GGA-PBEsol run on barium lanthanum tantalum oxide (Ba2LaTaO6) in C2/m, no. 12, lead-for-tantalum substitution (Pb_Ta), on 1 of 4 sublattice sites finished: total magnetization of the cell = 1 μ_B, largest local magnetic moment (spin contribution) = 0.130 μ_B
PBEsol+D3 run on ordered GaP0.6As0.4 in Imm2, no. 44, neutral missing gallium atom (v_Ga) (next to 3 As and 1 P), 50 atoms per supercell (remark: doubtful: the moment doesn't fit the electron count, so bands are partly filled on this k-mesh) finished: total magnetization of the cell = 0.645 μ_B, largest local magnetic moment (spin contribution) = 0.122 μ_B
r²SCAN+rVV10 run on In6GaP3As4 in R3m, no. 160, silicon-for-arsenic substitution (Si_As) (site 4 of 4), on 1 of 16 sublattice sites (remark: doubtful: the moment doesn't fit the electron count, so bands are partly filled on this k-mesh) finished: total magnetization of the cell = 0.556 μ_B, largest local magnetic moment (spin contribution) = 0.112 μ_B
r²SCAN run on calcium magnesium selenide (CaMg5Se6) in C2/m, no. 12, neutral missing magnesium atom (v_Mg) (site 3 of 3), 36 atoms per supercell (remark: doubtful: the moment doesn't fit the electron count, so bands are partly filled on this k-mesh) finished: total magnetization of the cell = 0.769 μ_B, largest local magnetic moment (spin contribution) = 0.098 μ_B
HISS run on MnCr2TeO8 in Cmmm, neutral O vacancy (next to 1 Cr, 1 Mn and 1 Te), 24-atom cell (remark: not the ground state) finished: total magnetization of the cell = 18 μ_B, largest local magnetic moment (spin contribution) = 3.374 μ_B
WC run on ferroelectric RbH2PO4 in Fdd2, N substituting for O (next to 1 H and 1 P), 1 in 16 finished: total magnetization of the cell = 1 μ_B, largest local magnetic moment (spin contribution) = 0.289 μ_B
r²SCAN run on AgZn2InS4 in I-42m, Sb substituting for Zn, 1 in 10 finished: total magnetization of the cell = 1 μ_B, largest local magnetic moment (spin contribution) = 0.319 μ_B
rVV10 run on AgNCO in P2_1/m, no. 11, arsenic-for-silver substitution (As_Ag), on 1 of 8 sublattice sites finished: total magnetization of the cell = 2 μ_B, largest local magnetic moment (spin contribution) = 0.607 μ_B
TASK run on indium aluminum arsenide (InAl5As6) in P-4m2, no. 115, carbon-for-arsenic substitution (C_As) (site 2 of 3), on 1 of 12 sublattice sites (remark: doubtful) finished: total magnetization of the cell = 0.159 μ_B, largest local magnetic moment (spin contribution) = 0.038 μ_B
GGA-PBEsol run on lithium lanthanum iron oxide (LiLa2FeO6) in R-3, no. 148, cadmium-for-lithium substitution (Cd_Li), on 1 of 4 sublattice sites (remark: not the ground state) finished: total magnetization of the cell = 11 μ_B, largest local magnetic moment (spin contribution) = 2.118 μ_B
PBEsol+SOC run on uranium palladium sulfide (U2PdS4) in Fdd2, no. 43, platinum-for-palladium substitution (Pt_Pd), on 1 of 4 sublattice sites (remark: doubtful: the moment doesn't fit the electron count, so bands are partly filled on this k-mesh) finished: total magnetization of the cell = 13.31 μ_B, largest local magnetic moment (spin contribution) = 1.624 μ_B, maximum absolute m_orb over all atomic sites = 2.089 μ_B
r²SCAN run on rhombohedral BaTiO3 in R3m, Ru substituting for Ti, 1 in 9 finished: total magnetization of the cell = 2 μ_B, largest local magnetic moment (spin contribution) = 1.228 μ_B